Computed values

Compound, Space group, System, Theory, Surface energy [J m-2]
LaIn3, Pm-3m, "(111) surface, 11.1 Å film", DFT-PBE, 0.7